DFT results

[La(HO2)2(H2O)5]⁺ in aqueous solution (distorted tricapped trigonal prismatic, singlet, ligand bound by 2 O and 2 OH, protonated at coordinated O ×2; ligand, in any protonation state: peroxide) was studied in ωB97M-V/SMD//B3LYP-D4 with no outer waters, where its lowest Wiberg bond order from La to the ligand's O equals 0.37, its highest Wiberg bond order from La to the ligand's O equals 0.44, its lowest Wiberg bond order from La to the ligand's OH equals 0.19, its highest Wiberg bond order from La to the ligand's OH equals 0.22, its minimum La–water Wiberg bond order equals 0.20 and its max Wiberg BO for La–aqua bonds equals 0.24.